Calculated properties

phonons alone in r²SCAN, at 300 K run on CoNiBe2 in P4/mmm, spin-orbit: if heavy finished: phonon-limited resistivity at 300 K = 4.95 μΩ cm, mean free path of electrons at 300 K in r2SCAN, with any correction for spin-orbit coupling = 19.6 nm